First-principles data

We ran transition-state theory on r2SCAN+rVV10 on the reaction Si-O + H2 → Si-H + H-O of one molecule with one Si-O bond in normal-density amorphous SiO$_{2}$ generated by bond switching (scission of a representative 1.61 Å bond, with 4 O around the attacked silicon and 2 Si subtending 146° at the leaving oxygen) (remark: not checked against measurements; the glass is a bond-switching model; no tunnelling or back reaction) and found that its log10 prefactor (s⁻¹, incl. ZPE term, 900 °C) is 11.7.

When a Si atom (bonded to 3 N at 1.77 to 1.85 Å; 0.0 Å from the defect's centre; 5.2 Å into the amorphous Si3N4 from the interface at the N face (000-1) of GaN) at a Si dangling bond (backed by three N) (charge -1; 5.2 Å into the amorphous Si3N4 from the interface at the N face (000-1) of GaN) in a stack of Si$_{3}$N$_{4}$/GaN stack with interfaces on the polar GaN faces is calculated with HSE (remark: one small model of the interface), the IAO-derived net atomic charge q(Si) in the ground state is 0.68 e.

We ran GGA-PBEsol on cubic zinc-blende GaN with 12.5% of the cations substituted by Mg and 4.17% by Mo (no applied stress, one SQS realization with cell contents Ga$_{40}$Mg$_{6}$Mo$_{2}$N$_{48}$) (remark: not checked against measurements) and found that its cell length a is 4.538 Å.

We ran PBEsol with a finer k-mesh on r2SCAN+rVV10 geometries on tetragonal (P4mm) PbTiO$_{3}$(001) sandwiched between short-circuited Pt(001) electrodes (17 cation layers with PbO termination, fcc Pt coherently strained to the film in-plane, ideal abrupt interfaces, single domain, full Ba substitution of the outermost cation plane at the top interface) (remark: not checked against measurements) and found that its energy difference between polarization states (up minus down) is 0.06 J/m^2.

When the reaction Al(CH3)* → Al* + CH3* on Al/Rh-terminated RhAl(110) precovered with 5.9 Al(CH3) per nm² (1.01 nm² of surface per periodic cell) is calculated with rev-vdW-DF2 (remark: the barrier may be too high, as the path starts above the reactants' lowest state; the saddle has no imaginary mode on a rigid slab), the Al-C bond length in the transition state (breaking bond) is 3.12 Å, the net Bader charge of the adsorbate at the transition state is -0.18 e and the ZPE correction to E$_{a}$,fwd is -0.03 eV.

We ran rev-vdW-DF2//r2SCAN+rVV10 on the reaction 1/2 I2(g) → I(surface) on I/Ge(100), coverage 1.6 I nm⁻², adsorbed on the clean p(2×2) buckled-dimer reconstruction (simulation cell with a 1.28 nm² cross-section parallel to the surface) (remark: r2SCAN+rVV10 missed its lab check on metals) and found that its average ΔE of reaction over the coverage range from zero to the present coverage is -1.48 eV.

We ran PBEsol on HSE06 geometries on fluorine incorporated on the oxygen sublattice paired with yttrium incorporated on the zirconium sublattice (F$_{\mathrm{O}}$–Y$_{\mathrm{Zr}}$) in HZO [#7] (polar orthorhombic phase, Hf and Zr in alternate (001) planes, charge +1, spin 1/2, on the O site with 1 Hf and 2 Zr at a mean 2.11 Å, about C1 symmetry, nucleus: F with 1 Hf at 2.17 Å, 1 Y at 2.20 Å, 1 Zr at 2.27 Å and 1 O at 2.41 Å, part of the defect, 3.18 Å from the atom with the most spin) (remark: a lower, rearranged state exists) and found that its Voronoi atomic spin population ρ is 0.000 electrons.

We ran LAK on r2SCAN geometries on a Zn atom (bonded to 4 O; 3.21 Å from the defect) at an O vacancy (charge +2; the missing O was bonded to 4 Zn; nearest metals Zn at 2.1 Å, Zn at 2.4 Å, Zn at 2.5 Å, Zn at 3.1 Å and Zn at 3.2 Å) in In-Zn-O in the amorphous phase (In:Zn at. ratio 1:5) (remark: such values missed their lab check; a learned potential made the glass; includes a lasting rearrangement of the glass) and found that its electric quadrupole interaction constant C_Q(⁶⁷Zn) is 24.7 MHz.

We ran RPBE on r2SCAN geometries on yttrium incorporated on the tungsten sublattice (Y$_{\mathrm{W}}$) in tungsten carbide [#187] (element-rich limits at μ$_{i}$ = μ$_{i}$(pure element) or where a vacancy formation energy reaches zero, other compounds neglected) (remark: not checked against measurements; may not be converged with the cell's size) and found that its heat of solution of bulk yttrium at the W-rich limit is 3.92 eV and its heat of solution of bulk yttrium at the C-rich limit is 3.51 eV.

When gaseous WCl5(OtBu) (name: (tert-butoxo)pentachlorotungsten) is calculated with r2SCAN-D4//ωB97X-D3(BJ) (remark: not checked against measurements; the ion is at best metastable), the adiabatic ionization potential is 9.31 eV.

We ran GGA-PBEsol on the band of the antisymmetric Ir-O stretch of O bonded to three Ir (2 modes per cell) at the reacting site after the step MoO2Cl2 → MoOCl2* + O* on clean (111) surface of iridium (cell covering 1.0 square nanometres) (remark: such values missed their lab check in r2SCAN+rVV10; the product may have lower forms) and found that its intensity-weighted centroid of the harmonic frequencies is 365 cm⁻¹.

We ran r²SCAN on cubic SrTiO$_{3}$ (Pm-3m) with H/(H+O) = 2.08% (1.0×10²¹ cm⁻³) (neutral dopants in a periodic supercell, undoped r2SCAN lattice parameters, without SOC) (remark: not checked against measurements) and found that its Fermi velocity relative to that of the undoped band, corrected for supercell zone folding is 0.95, its Fermi-surface spectral weight of the unfolded band is 98 %, its fraction of the band's weight on hydrogen at the Fermi surface is 0.0 % and its band weight on replaced host atom (undoped, at FS) is 0.0 %.